Computed values

Hf-Pt-Pd compound Hf4PtPd (space group P4/mmm) by DFT-r2SCAN -> lattice constant a 3.285 Å, lattice constant c 10.71 Å
yttrium hafnium nitride Y4HfN5 (space group I4/m), (110) slab, film 10.7 angstroms in thickness by HSE12s -> work function 1.9 eV
Hf-Ta-W-Sn compound HfTaWSn (space group Pm) by PET-OMat-S (machine-learned potential) -> energy of mixing from HfW2Sn and HfTa2Sn in the P21/m structure -35.05 meV/atom
ZrAuCu (space group P-6m2), (11-20) surface, 8.9 Å film by MACE-MPA-0 (machine-learned potential) -> surface energy 1.5 J/m2
zinc niobium fluoride ZnNbF6 (space group R-3), neutral F self-interstitial (F(i)), supercell of 32 atoms by SOGGA (remark: doubtful: the average over energy may be far from the value at the Fermi level itself, and can even change the other way) -> density of states within about 0.4 eV of the Fermi level 0.832 states/eV per atom
CdI2-type VBr2 (space group P-3m1), sheet, 2 layers by MS0 (remark: not the ground state) -> net moment 1.0 μB/atom
Ag-In compound AgIn (space group P6/mmm) by DFT-r2SCAN -> lattice constant a 5.764 Å, lattice constant c 4.772 Å
Mo3Ge2Si4 (space group I4/mmm) by DFT-PBEsol -> volume 14 Å³/atom
iridium manganese telluride Ir2MnTe6, (010) slab, ~8 Å thick, indexed on the ordered crystal's axes, outermost Ir replaced by Rh by BEEF-vdW -> net moment 0.3 μB/atom
Al4N2PAs (space group P3m1), (11-20) surface, 5.3 Å film by DFT (LDA) -> ionization energy 5.4 eV
calcium palladium silver silicide CaPdAgSi2 (space group I-4m2), (100) slab, film 6.3 angstroms in thickness by DFT-HSE06 -> theoretical band gap 0.0 eV
hafnium tantalum niobium carbide Hf2Ta5NbC8 (space group R3m), Zr dopant on a Hf site (Zr(Hf)) (site 2 of 2), Zr doping level: 25% by DFT-r2SCAN -> lattice constant a 3.190 Å, lattice constant c 62.41 Å, mean distance from the doped site to its 6 nearest neighbours 2.316 Å, change in volume per atom 0.267 %
PH4Br (space group P4/nmm), neutral H interstitial, 48-atom cell by DFT (LDA) (remark: doubtful) -> theoretical widest gap near the Fermi level 2.120 eV
Ta-V-Pt-Ni compound TaV3Pt8Ni4 (space group I222) by DFT-r2SCAN -> density 15.99 g/cm³, mean distance to the nearest neighbour 2.644 Å, lattice constant a 5.311 Å, lattice constant b 7.842 Å, lattice constant c 10.62 Å, mean distance from Ta to its 12 nearest neighbours 2.709 Å
MgZn2WN4 (space group I-42m) by PET-OMat-S (machine-learned potential) -> bulk modulus 132 GPa
magnesium aluminum boride Mg3AlB8 (space group P6/mmm), neutral H at an interstitial site (H(i)), 48-atom cell, chemical potentials of the pure elements by SOGGA -> defect formation energy 0.6 eV
TaNb4CN4 (space group I4mm) by DFT-r2SCAN -> lattice constant a 3.114 Å, lattice constant c 22.40 Å, density 9.490 g/cm³, mean distance to the nearest neighbour 2.176 Å, shortest distance between two atoms 2.098 Å
rhodium gallium oxide RhGaO4 (space group I4_1md) by DFT-PBEsol (remark: without LO-TO splitting) -> top optical phonon 737 cm-1
RhPtGe (space group F-43m) by DFT-PBEsol -> bulk modulus 210 GPa
NbIr2 (space group I41/amd), (001) surface, 18.0 Å film by DFT (LDA) (remark: doubtful: it includes the strain energy of another functional's geometry) -> surface energy 3.3 J/m2
Ag2SnTiS4 (space group Pmn21), (010) surface, 13.1 Å film by HISS -> ionization energy 6.2 eV
gamma2-Mn5Al8 (space group R3m), Nb dopant on a Mn site (Nb(Mn)) (next to 7 Al and 5 Mn), site fraction 1/10 by DFT-r2SCAN (remark: doubtful) -> lattice constant a 13.01 Å, lattice constant c 7.963 Å, mean distance from the doped site to its 12 nearest neighbours 2.771 Å, change in volume per atom 3.653 %
NiSi (space group P4/mmm) by DFT-PBEsol -> density of states within about 0.2 eV of the Fermi level 0.437 states/eV per atom, mean Fermi velocity 4.545 10⁵ m/s
Ca2Pt7GaSi3 (space group I-4m2), neutral Si vacancy (5-fold site), 26-atom cell, from the pure elements by DFT-HSE06 (remark: doubtful: it includes the strain energy of another functional's geometry) -> defect formation energy 3.3 eV
Y-Pt-In compound Y2Pt2In (space group P4/mbm), (100) slab, film 11.5 angstroms in thickness by SCAN+rVV10 -> work function 3.3 eV
Pt-Al compound PtAl2, (311) slab, thickness ~7 Å, In replacing the outermost Al atoms by DFT (LDA) -> work function 4.6 eV
Cr-Au-Ag compound CrAu12Ag3 (space group P4/mmm), neutral Ag vacancy defect (Vac(Ag)) (site 1 of 2), supercell of 32 atoms by DFT-PBEsol -> density of states within about 0.4 eV of the Fermi level 0.379 states/eV per atom, spin polarisation near the Fermi level 14.28 %, net spin moment of the cell 8.505 μB, largest spin moment on one atom 3.719 μB
Pd6InSb (space group P-6m2) by LAK -> density of states within about 0.4 eV of the Fermi level 0.382 states/eV per atom
Ti-W-Al compound Ti3W3Al2 (space group R32), (10-10) slab, film 8.2 angstroms in thickness by DFT-HSE06 -> theoretical band gap 0.0 eV
Ca-Au-Al compound CaAuAl (space group P4/nmm), In dopant on an Al site (In(Al)), site fraction 1/8 by DFT-r2SCAN -> density of states within about 0.4 eV of the Fermi level 0.426 states/eV per atom
Pd2Se3 (space group Pbcn), (010) surface, 6.5 Å film by DFT-r2SCAN -> surface energy 0.6 J/m2
yttrium titanium nitride Y5TiN6 (space group C2/m), (010) slab, film 5.0 angstroms in thickness by DFT-r2SCAN -> surface energy 2.4 J/m2